Computed values

With LDA, we obtain for polar o-HfO2 with 12.5% of the cations replaced by Sc and 3.12% of the O sites left vacant as compensation ((001) film at +2% biaxial strain, one quasi-random Hf28Sc4O62 cell, uniform polarization reversal with oxygen crossing the cation planes, through Pbcm) (remark: the same calculation in r2SCAN+rVV10 missed its lab check; includes an atom's hop to another site; real films switch at far lower fields) an Ec (intrinsic, max. path slope, forward) of 16.4 MV/cm and an intrinsic coercive field from the maximum slope of the switching path, backward of 17.5 MV/cm.

With r²SCAN with HSE06 band edges, we obtain for iron on the beryllium site in wurtzite beryllium monoxide (space group P63mc, no. 186) (remark: the carriers may be the host's own; a charge may not be stable; a further charge may be stable; this method missed its lab check) a maximum stable charge state of 2 e.

Calculations on a Si atom (bonded to 3 O at 1.59 to 1.85 Å and 1 Ga at 2.51 Å; 1.8 Å from the defect's centre; 0.9 Å into the amorphous SiO2 from the interface) at an N vacancy (charge +1; 0.6 Å into the GaN from the interface) in a stack of GaN(1-100)–SiO2 interface structure with r²SCAN ΔSCF on HSE06 geometries (remark: atoms' shifts narrowly missed their lab check; one small model of the interface; atoms move off their sites; the frozen core made Si's shifts 12% too large in test molecules) yield a core-level shift (CLS) of Si 2p from its mean binding energy inside the pristine (defect-free) amorphous SiO2 of -0.08 eV.

With DLPNO-CCSD(T)/CBS//B3LYP-D4 plus ωB97M-V/SMD solvation, we obtain for the aqueous oxidation of the Si-H bond of SiH(SiH3)F-H (a cluster model of silicon) by HO2⁻ (3 further explicit waters, etchant at 1 mol/L, multistep oxidation) (remark: this method missed its lab check; the change with temperature is unreliable) a per-bond log10 TST rate (rate in s⁻¹) for 1 M etchant at T = 80 °C of 5.5.

With BEEF-vdW on rescaled rev-vdW-DF2 geometries, we obtain for Zn in place of one Sc atom in the top plane of the Sc-terminated ScSi(010) surface (axes c < a < b) (remark: the same calculation in rev-vdW-DF2 missed its lab check on pure metals) an E_f(Zn_Sc) with respect to solid Zn and Sc of 1.93 eV and an E_seg (vs. equivalent site 4.8 Å deep, negative when this site is preferred) of -0.68 eV.

Calculations on the reaction PH2C(CH3)3(g) → PHC(CH3)3* + H* (dissociative adsorption; PHC(CH3)3 goes to the Ga atom and H to the P atom) at two bonded surface atoms (bare Ga and bare P) on GaP(110) (clean surface) (1.25 nm² cell) with transition-state theory on RPBE//r²SCAN+rVV10 (remark: r2SCAN+rVV10 missed its lab check on barriers) yield a log10 of the first-order rate constant in s⁻¹ for barrier crossing from the adsorbed state at 400 °C of 4.5, a log10 of the first-order rate constant in s⁻¹ for barrier crossing from the adsorbed state at 550 °C of 6.1 and a log10 of the first-order rate constant in s⁻¹ for barrier crossing from the adsorbed state at 700 °C of 7.2.

Calculations on the pre-reaction complex of the gas-phase oxidative addition Rh(Me-amd)(CO)2 + HBr → RhH(Me-amd)Br(CO)2 (singlet; Me-amd: N,N'-dimethylacetamidinate) with ωB97X-D3(BJ) yield an interatomic distance R(Br-H) for the bond cleaved during the reaction of 1.48 Å, a Mayer bond order of the reaction's scissile Br–H bond of 0.81, a rhodium–bromine distance for the bond that the reaction forms of 3.48 Å, a MBO of the Rh–Br bond that forms in the reaction of 0.13, a rhodium–hydrogen distance for the bond that the reaction forms of 2.03 Å and a MBO of the Rh–H bond that forms in the reaction of 0.13.

With RPBE, we obtain for a lone Si ad-atom directly on RuAl(110), with no layer in between (remark: not checked against measurements) an Ead, free-atom reference (negative for exothermic adsorption) of -5.178 eV.